Computed values

Compound & System & Method & Remark & Result \\
\hline
amorphous In2O3 & In atom (bonded to 6 O; 3.86 Å from the defect) at an O vacancy (charge +2; the missing O was bonded to 3 In; nearest metals In at 2.1 Å, In at 2.5 Å, In at 3.3 Å, In at 3.4 Å and In at 3.5 Å) & DFT (r2SCAN) & not checked against measurements; a learned potential made the glass; includes a lasting rearrangement of the glass; without the cell's charged background, about 0.2 eV higher per unit of positive charge; with the core hole its sign may differ & initial-state contribution to the In 1s binding energy shift from the average over In atoms in the defect-free film -0.54 eV; In 1s binding energy shift without final-state effects, relative to the same atom in the absence of the defect -0.09 eV \\
substitutional F on the O site in amorphous Ga-Zn-O (Ga:Zn = 1:1) & at an O site originally bonded to Ga at 1.83 Å, Ga at 1.88 Å, Zn at 1.99 Å, Fermi level at the conduction band minimum, against ½F2 and ½O2 & HISS & a learned potential made the glass; not checked against measurements; one site in one model; includes a lasting rearrangement of the glass & defect formation energy, q = -1 -0.11 eV \\